When GaInNAs [No. 160] is calculated with PET-MAD-S 1.6 (machine-learned potential), the energy of formation is -0.22 eV/atom.

We ran PET-OMat-S+D3(BJ) (machine-learned potential) on Zn₁₀S₆Te₃Se [No. 1] and found that its energy of formation is -0.68 eV/atom.

When BiBa₄As [No. 63] is calculated with DFT (PBE), the energy of formation is -0.81 eV/atom.

When TiW₂Ta₂C₅ [No. 139] is calculated with DFT (PBEsol), the energy of formation is -0.43 eV/atom.

We ran PW91 on InSc₂Y₃N₆ [No. 8] (remark: doubtful: it includes the strain energy of another functional's geometry) and found that its energy of formation is -1.45 eV/atom.

When Sc₃GaBAl₃N₈ [No. 6] is calculated with WC (remark: doubtful: it includes the strain energy of another functional's geometry), the energy of formation is -1.21 eV/atom.

When ZrTaNbGa9 [Cm] is calculated with DFT (PBEsol), the energy of formation is -0.39 eV/atom.

We ran DFT (PBEsol) on NbZrSr₂O₆ [No. 83] and found that its energy of formation is -3.14 eV/atom.

We ran SevenNet-0 (machine-learned potential) on a 2D slab of Sn₃GeN₂Br₂ (remark: doubtful: it relaxed to a cell whose proportions differ from the given one's by over 8%) and found that its energy of formation is -0.15 eV/atom.

We ran DFT (LDA) on CuAl [No. 12] (remark: doubtful: it includes the strain energy of another functional's geometry) and found that its energy of formation is -0.13 eV/atom. Experiment gives CuAl (η2, C2/m) a formation enthalpy of -39.9 kJ/mol.

When ordered PbSi₁.₅Ge₂.₅ [No. 44] is calculated with DFT (PBEsol), the energy of formation is 0.17 eV/atom.

We ran PET-OMAD-S (machine-learned potential) on SnSb₂S₂Te₂ [No. 160] (remark: doubtful: it includes the strain energy of another functional's geometry) and found that its energy of formation is -0.21 eV/atom.

We ran DFT (LDA) on MoHfN₂ [No. 187] (remark: doubtful: it includes the strain energy of another functional's geometry) and found that its energy of formation is -1.54 eV/atom.

When B1 CsI is calculated with DFT (r2SCAN) (remark: doubtful: it includes the strain energy of another functional's geometry), the energy of formation is -1.90 eV/atom. Experimentally, CsI (Pm-3m) has a formation enthalpy of -346.6 kJ/mol, or -1.796 eV/atom (298 K).

We ran PET-OMAD-S (machine-learned potential) on NbHfN₂ [No. 187] and found that its energy of formation is -1.61 eV/atom.

When In₂Cu₃Pd₃ [No. 25] is calculated with PET-MAD-S 1.6 (machine-learned potential), the energy of formation is -0.30 eV/atom.

When ScAlO3 [R-3c] is calculated with AM05, the energy of formation is -3.34 eV/atom.

When Bi₄ZnMgO₁₂ [No. 6] is calculated with MACE-MPA-0 (machine-learned potential), the energy of formation is -1.16 eV/atom.

We ran DFT (PBE) on hydrophilite (CaCl₂) (remark: doubtful: it includes the strain energy of another functional's geometry) and found that its energy of formation is -2.46 eV/atom. In experiments on it, the formation enthalpy is -795.8 kJ/mol.

When Cu₃S₄ [No. 227] is calculated with SevenNet-0 (machine-learned potential), the energy of formation is -0.05 eV/atom.

We ran DFT (PBE) on Al2In4N3P3 [Cm] and found that its energy of formation is -0.16 eV/atom.

We ran vdW-DF-cx on C14 Laves phase CrBe₂ (remark: doubtful: it includes the strain energy of another functional's geometry) and found that its energy of formation is -0.24 eV/atom.

When Co3Ag [Pm-3m] is calculated with DFT (PBE), the energy of formation is 0.35 eV/atom.

When Ga₂In₂As₃Sb [No. 160] is calculated with MACE-MPA-0 (machine-learned potential), the energy of formation is -0.23 eV/atom.

When ordered Mg₀.₂Zn₀.₈O [No. 160] is calculated with SevenNet-l3i5 (machine-learned potential), the energy of formation is -1.67 eV/atom.

We ran PET-MAD-S 1.6 (machine-learned potential) on SnGe₂Te₃ [No. 8] and found that its energy of formation is -0.11 eV/atom.

We ran DFT (PBEsol) on ordered Cd₀.₅Zn₀.₅S [No. 160] (remark: doubtful: it includes the strain energy of another functional's geometry) and found that its energy of formation is -0.68 eV/atom.

When ZrHfSc₄O₁₀ [No. 38] is calculated with DFT (r2SCAN), the energy of formation is -3.86 eV/atom.

We ran MACE-MPA-0 (machine-learned potential) on ordered Zr₀.₅Ti₀.₅Si₂ [No. 38] and found that its energy of formation is -0.60 eV/atom.

We ran DFT (PBEsol) on Tl3NSe3 [R3m] (remark: doubtful: it includes the strain energy of another functional's geometry) and found that its energy of formation is 0.14 eV/atom.

When NiFe₂B₃ [No. 63] is calculated with DFT (PBE) (remark: doubtful: it includes the strain energy of another functional's geometry), the energy of formation is -0.33 eV/atom.

When Al₂O₃ [No. 60] is calculated with DFT (PBE), the energy of formation is -2.89 eV/atom. Experiment gives Al2O3 (α, R-3c) a formation enthalpy of -1669.8 kJ/mol (298 K).